Simulation summary

| Compound | Theory | Result |
|---|---|---|
| Co/Si-terminated CoSi2(110) with one Co atom 3.8 Å below the surface replaced by Sb | rev-vdW-DF2 | height of Sb relative to the top atomic plane of the clean surface -3.51 angstrom; Sb displacement from the ideal lattice site 0.28 angstrom; Sb–Si nearest-neighbour distance 2.66 angstrom; Bader effective charge of Sb -0.33 e; maximum displacement of the host atoms 0.66 angstrom |
| Sb_Si defect 2.3 Å beneath the Mo/Si-terminated tetragonal MoSi2(110) surface | rev-vdW-DF2 | height of Sb relative to the top atomic plane of the clean surface -2.19 angstrom; Sb displacement from the ideal lattice site 0.08 angstrom; Sb–Mo nearest-neighbour distance 2.62 angstrom; Sb–Si nearest-neighbour distance 2.70 angstrom; Bader effective charge of Sb 0.03 e; maximum displacement of the host atoms 0.29 angstrom |